PbAgO2 in P4/mmm, #123 by RPA@r²SCAN (remark: doubtful: it includes the strain energy of another functional's geometry) => formation energy -0.53 eV per atom
Hg3SeTe2 in I-4m2, #119, -1.5% uniaxial deformation along [100] by BEEF-vdW => energy relative to the unstrained cell 0.759 meV/atom, uniaxial stress, positive in tension -0.461 GPa